At the DFT-r2SCAN level, an O atom (bonded to 3 In and 1 Zn; 3.91 Å from the defect) at interstitial H (charge +1; as a hydroxyl; nearest metals In at 2.4 Å, In at 2.4 Å, Ga at 2.4 Å, Zn at 2.6 Å and Zn at 3.2 Å) in In-Ga-Zn oxide (amorphous, 3:1:2 metal atomic ratio) (remark: such values missed their lab check; a learned potential made the glass) shows a nuclear quadrupole coupling constant C_Q of ¹⁷O of -2.10 MHz and an asymmetry parameter η of the electric field gradient tensor of 0.79.
At the rev-vdW-DF2 level, CH₂CH₂OH on CO-precovered Ir(111) (7.8 CO/nm²) (lateral cell area: 1.03 nm²) (remark: the layer rearranges into a higher form than its reference, and a lower one may exist) shows a shortest C–Ir bond length between adsorbate and surface of 2.14 Å, a shortest O–Ir bond length between adsorbate and surface of 2.26 Å, a d_C–H of the adsorbed species of 1.10 Å, a C–C bond length in the adsorbate of 1.50 Å, a d_C–O of the adsorbed species of 1.46 Å and a d_O–H of the adsorbed species of 0.98 Å.
According to LAK on r2SCAN geometries, an In atom (neighbours O at 2.11, 2.14, 2.16, 2.26, 2.27 and 2.35 Å; nearest metal Zn at 3.00 Å; 5.82 Å from the defect) at an O vacancy holding one H (charge 0; as H on metal; the missing O was bonded to 1 Ga and 2 Zn; nearest metals Zn at 1.6 Å, Zn at 1.8 Å, Ga at 2.2 Å, Zn at 3.3 Å and Ga at 3.3 Å) in a-InGaZnO₄ (low density, 5.53 g/cc) (remark: a learned potential made the glass; this form is never the stable one in HSE06) has a spin-up minus spin-down s-electron count in the atomic PAW sphere of 0.001 electrons, a p component of the local spin magnetization in the PAW sphere of 0.001 electrons and a d component of the site-projected spin magnetisation (PAW sphere) of 0.001 electrons.
According to r2SCAN on HSE06 geometries, a defect pair of a Ti atom occupying a Hf lattice site and H at an interstitial site in ferroelectric orthorhombic HfO₂ (charge +2, spin 1/2, about C1 symmetry, nucleus: O with 3 Hf at 2.06 to 2.17 Å, 2.77 Å from the atom with the most spin) (remark: the electron may be partly the host's own; in a test radical the isotropic part was over 25% off the all-electron value) has a ¹⁷O isotropic hyperfine coupling constant of -5.90 MHz and an A_dip(¹⁷O) (A∥ = A_iso + 2A_dip) of -5.79 MHz.
At the r2SCAN molecular dynamics level, the recoil ejection of NH2 from the surface of NH₂/H-terminated AlN(10-10) surface, with one NH₂ atop every topmost Al and one H atop every topmost N (NH₂ launched as a whole with 5.448 eV along the outward normal, its N having 1 bond to surface Al and lying 0.77 Å below the outermost atom, 0.93 nm² surface cell, T = 0 K, single trajectory) shows a ΔE_pot at 6.89 fs of 1.23 eV, a ΔE_pot at 14.95 fs of 2.65 eV, a ΔE_pot at 25.42 fs of 3.64 eV, a ΔE_pot at 38.92 fs of 4.30 eV, a ΔE_pot at 55.42 fs of 4.62 eV and a ΔE_pot at 73.42 fs of 4.62 eV.
According to DD-PBE0 on HSE06 geometries, a defect pair of a Hf atom occupying a La lattice site and a vacancy on the O sublattice in hexagonal La₂O₃ (charge -3, spin 1, on the O site with 4 La at a mean 2.39 Å, about Cs symmetry, nucleus: La with 7 O at 2.39 to 2.82 Å, 6.58 Å from the atom with the most spin) (remark: hardly checked against measurements for such a metal; the ground state is unsure; the orbital term is left out, and may be large; the isotropic part lacks core polarization) has an isotropic HFCC for lanthanum-139 of 6.66 MHz and a ¹³⁹La dipolar hyperfine term A_dip (A∥ = A_iso + 2A_dip) of -0.28 MHz.
At the DFT-r2SCAN level, an extra Mo atom in amorphous Hf2Si2O5N2 (charge +1, Fermi level at mid-gap, mean over cells' lowest sites) (remark: not checked against measurements; a learned potential made the glass) shows a solution energy with respect to elemental bulk Mo of 2.75 eV and a solution energy with a gas-phase Mo atom as reference of -2.86 eV.
At the DFT-r2SCAN level, a Fe atom occupying a Si lattice site in TaSi₂ (P6₂22) (remark: not checked against measurements) shows a heat of solution of iron (references: bulk Fe and bulk Si) of 1.14 eV.
According to DFT-PBEsol, B diffusion within the Σ5 symmetric tilt grain boundary with (210) boundary plane and [001] tilt axis in fcc Rh (remark: the same calculation in r2SCAN missed its lab check) has an E_a along [001], with any defect formation energy included of 1.46 eV, an E_a along [1-20], with any defect formation energy included of 1.96 eV, a minimum activation energy over directions, referenced to bulk diffusion of -0.84 eV and a segregation-corrected activation energy difference, Q_gb + E_seg − Q_bulk (easiest direction) of -2.12 eV.
According to r2SCAN ΔSCF on r2SCAN+rVV10 geometries, an I atom (bonded to Si; accepting an H bond from N) of intact adsorbed SiH2I2 on (NH₂ + H)/Si(100)-(2×1) (one pair per dimer, all NH₂ on one side of the row) (surface concentration Γ = 0.85 nm⁻²) (remark: not checked against measurements; at best metastable, as a reacted form is lower) has an I 3d5/2 BE shift (reference: I attached to Si in SiH₂I₂ vapor) of -3.60 eV, an initial-state contribution to the I 3d5/2 core-level shift relative to I bonded to Si in gas-phase SiH₂I₂ of -2.13 eV and a final-state contribution to the I 3d5/2 core-level shift relative to I bonded to Si in gas-phase SiH₂I₂ of -1.47 eV.
According to DFT-r2SCAN, a defect pair of a Li atom occupying a Ga lattice site and F at an interstitial site in GaN (spin-polarized, total moment 1 μB at charge state 0 and 0 μB at charge state -1) (remark: the same atoms are lower as another defect; such barriers missed their lab check, and real ones can be far lower) has an E_b,n (classical, CC diagram, q = 0 before capture) of 0.53 eV.
According to r2SCAN+rVV10, the reaction O-BCl2* + H2O → O-BCl(OH)* + HCl (co-reactant's ligand exchange; following O-H* + BCl3 → O-BCl2* + HCl; the grafted B is bonded to one O of the surface) on hydroxylated α-Al₂O₃(0001) surface bearing 15.3 bridging OH per nm² (lateral cell size 1.37 nm²) has a ZPE(TS) − ZPE(adsorbed reactants) of -0.02 eV, a ZPE correction to the TS energy (relative to separated reactants) of 0.07 eV, a change in zero-point energy upon adsorption, before any reaction of 0.09 eV and a change in zero-point energy from isolated reactants to isolated products of 0.01 eV.
According to DFT-r2SCAN, Ge segregant at the Ta-terminated Mo(110)/WC-type TaN(0001) coincidence interface (solute coverage 1 atom per 1.05 nm², 15:14 coincidence cell, 0.4° rotation, TaN strained 1.4% and -0.7%) (remark: not checked against measurements; an idealized interface, with no sites tried inside the TaN; the host has moments that may be an artifact) has a surface segregation energy, substitutional solute in bulk Mo to the Mo fracture surface, negative if bound of -1.68 eV.
At the rev-vdW-DF2 level, Rh substituting for one Ti atom 1.0 Å beneath the Si-terminated (021) surface of C49-TiSi₂ (axes a < c < b) (remark: the real surface would probably be partly covered by its own adatoms) shows a height of Rh relative to the top atomic plane of the clean surface of -1.42 Å, an off-centre displacement of the rhodium atom of 0.44 Å, a nearest Rh–Si separation of 2.36 Å, a Rh Bader charge of -0.92 e and a maximum host-atom displacement of 0.40 Å.
According to RPBE on r2SCAN geometries, Y on Al's site in ScAl (Pm-3m) (remark: not checked against measurements) has a heat of solution of yttrium (references: bulk Y and bulk Al) of 1.56 eV.
At the HSE06 on r2SCAN geometries level, P on C's site at the Si core of the basal 90° Shockley partial in SiC (P63mc) (4H polytype, Burgers vector 1/3⟨1-100⟩, line along ⟨11-20⟩, glide plane (0001), core structure: glide set, with the double-period reconstruction, one defect per 12.3 Å of line) (remark: not checked against measurements) shows a stable q (core site, E_F − E_V = E_g/2) of 1 e and a most stable charge state in the bulk with the Fermi level at mid-gap of 1 e.
According to transition-state theory on PBEsol with r2SCAN+rVV10's prefactor, a single Cu adatom on Al(111) with 0.25 ML Pb substituted into the top layer (remark: not checked against measurements; the adatom is metastable, as it's lower once it enters or rearranges the surface; the added element's arrangement is assumed) has a hopping rate per path in the easiest direction at 25 °C of 2.0 s⁻¹, a hopping rate per path in the easiest direction at 100 °C of 600 s⁻¹, a hopping rate per path in the easiest direction at 250 °C of 390000 s⁻¹ and a hopping rate per path in the easiest direction at 400 °C of 1.4e+07 s⁻¹.
According to RPBE//rev-vdW-DF2, the surface reaction AlHCl₂* → AlCl₂* + H* over θ-CuAl₂(101) (Al/Cu termination) (remark: this method puts whole depositions too far uphill) has an energy of reaction with all species adsorbed separately of -0.21 eV.
According to DFT-HSE06, wurtzite-type GaN containing 8.33 at.% substitutional phosphorus on an anion basis (monodomain state, Ga₄₈P₄N₄₄ cell at its equilibrium lattice parameters) (remark: not checked against measurements) has a stiffness matrix element C11 of 335 GPa, a stiffness matrix element C12 of 123 GPa, a stiffness matrix element C13 of 89 GPa, a stiffness matrix element C33 of 373 GPa and a stiffness matrix element C44 of 92 GPa.
According to transition-state theory on HSE06-D3(BJ)//r2SCAN+rVV10, the reaction O-Ni(dmap)* + H2O → O-Ni(OH)* + Hdmap (co-reactant's ligand exchange; following O-H* + Ni(dmap)2 → O-Ni(dmap)* + Hdmap; the grafted Ni is bonded to one O of the surface; dmap = 1-dimethylamino-2-propoxo) on α-cristobalite SiO2(101) with 4.9 single silanols per nm² (1.63 nm² cell) (remark: r2SCAN+rVV10 missed its lab check on barriers; a higher saddle may lie on the way; the products lie above the transition state; the reference surface isn't in its lowest form; the reference surface relaxed to a lower form) has a log10 of the rate coefficient in s⁻¹ for crossing the barrier out of the adsorbed state at 300 °C of 8.6 and a log10 of the rate coefficient in s⁻¹ for crossing the barrier out of the adsorbed state at 400 °C of 9.2.
At the PBEsol on HSE06 geometries level, a Tc atom occupying an In lattice site in bixbyite In₂O₃ (defect charge +1, S = 3/2, In position (6 × O, d_avg = 2.18 Å), ~S₆ point symmetry) shows a total net spin on indium atoms of 0.13 electrons, a total net spin on oxygen atoms of 0.63 electrons and a total net spin on technetium atoms of 2.24 electrons.
According to DFT-r2SCAN, a Be atom occupying a Dy lattice site in bixbyite Dy₂O₃ (Wyckoff 8a site, 6-fold coordinated by O, mean neighbour distance 2.28 Å) has an unpaired electron count excluding 4f shells at charge +3 of 0.0, an unpaired electron count excluding 4f shells at charge +2 of 1, an unpaired electron count excluding 4f shells at charge +1 of 0.0, an unpaired electron count excluding 4f shells at charge 0 of 1 and an unpaired electron count excluding 4f shells at charge -1 of 0.0.
According to rev-vdW-DF2//r2SCAN+rVV10, the reaction Ca(tfac)2* + 2 H* (on O) → Ca vacancy holding 2 H + Ca(tfac)2(g) (tfac = trifluoroacetylacetonate) at a top Ca atom (originally bonded to 5 O) on bare CaO(100) (1.37 nm² cell) (remark: not checked against measurements) has an etch product desorption energy of 3.82 eV.
According to transition-state theory with Eckart tunneling on r2SCAN-D4//ωB97X-D3(BJ), the gas-phase reaction of Zr(N(CH₃)₂)4 with SiH₄ to form Zr(N(CH₃)₂)3(SiH₃) and HN(CH₃)₂ (remark: not checked against measurements) has a log10(k_∞/cm³ molecule⁻¹ s⁻¹) at 100 °C of -26.0, a log10(k_∞/cm³ molecule⁻¹ s⁻¹) at 200 °C of -23.2, a log10(k_∞/cm³ molecule⁻¹ s⁻¹) at 300 °C of -21.4 and a log10(k_∞/cm³ molecule⁻¹ s⁻¹) at 400 °C of -20.0.
At the DFT-HSE06 level, a Fe atom occupying an In lattice site in InP (charge -1, spin 2, about D2d symmetry, nucleus: Fe with 4 P at 2.43 Å, part of the defect and with the most spin) (remark: transition-metal guests' couplings missed their lab check; the orbital term is left out, and may be large) shows an isotropic ⁵⁷Fe hyperfine coupling constant A_iso of -10.4 MHz and a ⁵⁷Fe dipolar hyperfine parameter A_dip (A∥ = A_iso + 2A_dip) of 5.42 MHz.
According to DFT-r2SCAN, I-doped ZnTe (F-43m, 5.6×10²⁰ cm⁻³, 3.12% of Te sites substituted) (periodically repeated neutral impurity, at the pure host's r2SCAN+rVV10 lattice constants, SOC not included) (remark: not checked against measurements) has an E_V(doped) − E_V(undoped) with the host cores aligned of -0.062 eV, an unfolded weight at the valence band edge E_v of 98 %, a projection of the VBM state onto I of 1.0 %, a CBM shift upon doping, with host-core alignment of -0.068 eV, a conduction-band-edge spectral weight after doping of 98 % and a fraction of the conduction band edge state on iodine of 1.7 %.
According to r2SCAN+rVV10, Ba-doped tetragonal (P42/nmc) Hf₀.₅Zr₀.₅O₂ with Ba on 3.12% of cation sites and compensating vacancies on 1.56% of O sites (ε_xx = ε_yy = -1% referred to the polar phase's (001) plane, this phase's own lowest-energy orientation, one SQS realization, Zr₁₆Hf₁₅BaO₆₃) (remark: the tetragonal cell is distorted, and is tetragonal only on average) has a half the trace of the in-plane stress tensor (tensile positive) of -2.3 GPa.
According to harmonic transition-state theory on optB88-vdW//rev-vdW-DF2, the reaction Si2Cl6* → 2 SiCl3* on Si-terminated tetragonal MoSi2(112) precovered with 4.8 Br per nm² (1.24 nm² cell) (remark: the same calculation in rev-vdW-DF2 missed its lab check on clean surfaces' barriers; the surface itself rearranges; the layer rearranges into a higher form than its reference, and a lower one may exist; the barrier may be too low, as DFT didn't follow the whole path; DFT didn't follow the whole path; may be too fast, as any rise to the separated fragments isn't counted) has a log10 of the forward rate constant in s⁻¹ at 200 °C of -11.3, a log10 of the forward rate constant in s⁻¹ at 300 °C of -7.2, a log10 of the forward rate constant in s⁻¹ at 400 °C of -4.3 and a log10 of the reactive sticking probability at 300 °C, assuming no blocking by the layer of -19.7.
According to DFT-r2SCAN, a Ga atom (bonded to 5 O; 3.95 Å from the defect) at an O vacancy (charge 0; the missing O was bonded to 2 Ga and 1 Zn; nearest metals Ga at 1.5 Å, Ga at 1.6 Å, Zn at 1.6 Å, Zn at 3.7 Å and Ga at 3.8 Å) in a-GaZnO (Ga:Zn = 2:1) (remark: such values missed their lab check; a learned potential made the glass) has a ⁷¹Ga NMR quadrupolar coupling parameter C_Q of -19.8 MHz and an asymmetry parameter η of the electric field gradient tensor of 0.72.
According to PBE0-D3(BJ)//ωB97X-D3(BJ), the gas-phase dissociative ionization e⁻ + Nb(iPr)F4 → Nb(iPr)F3⁺ + F + 2 e⁻ (remark: not checked against measurements) has a reaction threshold energy from thermochemistry at 0 K of 12.34 eV.
At the TASK on r2SCAN geometries level, MgZnO₂ (Pmc21) with Nb replacing 12.5% of the Zn atoms, i.e. 2.6×10²¹ Nb atoms per cm³ (ordered alloy, neutral dopants (periodic supercell), pristine r2SCAN lattice, site symmetry C_s, spin-orbit coupling excluded) (remark: not checked against measurements; the host is distorted throughout the cell; another form is close in energy, and other methods may prefer it) shows a theoretical mean in-gap impurity-band position ⟨E_IB⟩ − E_VBM (minority spin) of 2.98 eV, a theoretical low-energy edge of the spin-minority impurity band (IB) in the forbidden gap, measured from the VB top of 2.55 eV, a theoretical minority-spin in-gap impurity band maximum above the valence band edge of 3.14 eV, a fractional occupancy of the in-gap impurity band in the minority-spin channel of 100 %, a Nb site-projected character of the minority-spin impurity band (IB) within the bandgap of 3 % and a contribution of the atoms neighboring Nb to the minority-spin in-gap impurity band of 2 %.
According to r2SCAN on HSE06 geometries, a defect pair of a Sn atom occupying a Ga lattice site and a vacancy on the Ga sublattice in GaAs (charge -1, spin 1/2, about C1 symmetry, nucleus: As with 4 Ga at 2.45 to 2.48 Å, 4.09 Å from the atom with the most spin) (remark: probably depends on the cell's size; sensitive to the k-mesh; the isotropic part lacks core polarization; in a test radical the isotropic part was over 25% off the all-electron value) has an A_iso(⁷⁵As) of 21.1 MHz and an axial hyperfine interaction parameter b for ⁷⁵As (where A∥ = a + 2b) of 18.0 MHz.